Computed values

When the etch step (*Si)(*SiH)2SiH + HBr(g) → (*Si)(*SiH)2SiBr + H2(g) (HBr replacing H) on hydrogen-terminated silicon (110) with one Si-H bond per top-layer atom (1.25 nm² supercell) is calculated with r2SCAN+rVV10 (remark: this method missed its lab check on barriers), the energy barrier from the adsorbed reactants to the transition state is 1.21 eV, the transition-state energy relative to the separated reactants is 1.08 eV and the activation energy of the reverse reaction starting from the adsorbed products is 1.19 eV. When the etch step (*O)3Si(OH) + HCl(g) → (*O)2SiCl(OH) + *OH (HCl breaking the Si-O back bond) on noncrystalline SiO2 with a mixed termination of Me3SiO (2.1 per nm²) and OH (2.1 per nm²) (reacting Si initially has O nearest neighbors at 1.61, 1.61, 1.62 and 1.65 Å and loses its bond to the one at 1.65 Å, 1.45 nm² cell) is calculated with HSE06-D3(BJ)//r2SCAN+rVV10 with a CCSD(T) cluster correction (remark: r2SCAN+rVV10 missed its lab check on barriers; one patch of a glass that a learned potential made; one site of one small amorphous model; the reference surface relaxed to a lower form), the energy barrier from the adsorbed reactants to the transition state is 2.25 eV, the transition-state energy relative to the separated reactants is 1.94 eV, the energy barrier for the reverse reaction is 0.30 eV and the overall Ea (max. rise from any state to a later state) is 2.25 eV. We ran ωB97M-V//r2SCAN+rVV10 with a CCSD(T) cluster correction on the reaction H* + H* → H2(g) (recombinative desorption; both atoms leave one Ge atom) with both atoms from the first of two neighbouring top atoms that aren't dimerised (GeH-H and GeH-H) on H-covered Si(001)-2×1, with its top layer of Ge (2.36 nm² cell) (remark: r2SCAN+rVV10 missed its lab check on barriers) and found that its activation barrier is 1.80 eV and its reverse reaction barrier relative to the adsorbed product state is 0.45 eV. When the etch step (*N)2(*NH)SiF + FNO(g) → (*N)2SiF2 + *NH(NO) (FNO breaking the Si-N back bond (to *NH)) on β-Si3N4(0001) with 6.0 NH2 and 6.0 NH per nm² (1.50 nm² cell) is calculated with HSE06-D3(BJ)//r2SCAN+rVV10 (remark: r2SCAN+rVV10 missed its lab check on barriers; a lower path may exist), the intrinsic activation energy (relative to the adsorbed reactant) is 1.37 eV, the transition-state energy relative to the separated reactants is 1.25 eV, the energy barrier for the back reaction is 0.49 eV and the effective barrier, defined as the largest rise from any state to a later state is 1.37 eV.